DFT results

MnC12N4H8Se2Cl2 (space group P-1)
functional: r2SCAN+rVV10
elastic constant (C44): 12.6 GPa
elastic constant (C55): 4.4 GPa
elastic constant (C66): 6.8 GPa
elastic constant (C14): -0.6 GPa
elastic constant (C15): 0.3 GPa
elastic constant (C16): 0.5 GPa

Cd3Er (space group Cmcm)
functional: DFT (r2SCAN)
shear modulus: 29.8 GPa
Young's modulus: 77.6 GPa
Poisson ratio: 0.30
density: 9.19 g/cm³
hydrostatic bulk modulus: 64.9 GPa
universal anisotropy index: 0.89

Bi2Y (space group I4/mcm)
functional: r2SCAN+rVV10
volume: 31.2 Å³/atom

AlRh5Hf2 (space group Pbam)
functional: DFT (r2SCAN)
states at the Fermi level: 0.53 per eV per atom

AlVO4 (aluminum orthovanadate) (space group C2/m)
functional: DFT (r2SCAN)
distance to the next valence band: 0.09 eV

Co4Y2Si3P (space group P4mm)
functional: DFT (r2SCAN)
formation energy: -0.84 eV/atom

Bi2SrS4 (space group Cmcm)
functional: r2SCAN+rVV10
elastic constant (C44): 20.5 GPa
elastic constant (C55): 21.6 GPa
elastic constant (C66): 45.4 GPa

RhMg3La (space group P2_1/m)
functional: DFT (r2SCAN)
elastic constant (C11): 101 GPa
elastic constant (C12): 27.2 GPa
elastic constant (C13): 33.1 GPa
elastic constant (C22): 73.1 GPa
elastic constant (C23): 30.2 GPa
elastic constant (C33): 87.3 GPa